## orthorhombic Ca2RhIr2 in #71
r2SCAN meta-GGA results
calculated SOC-corrected band gap: 0.00 eV

## orthorhombic VFeCoNi in #47
r2SCAN meta-GGA results
EFG V_zz (Co): -1.04 ×10²¹ V/m²
η of the EFG at Co: 0.52
Co NQCC (absolute value): 10.6 MHz
highest pure quadrupole resonance frequency of cobalt: 2.20 MHz
EFG V_zz (Ni): -1.88 ×10²¹ V/m²
η of the EFG at Ni: 0.18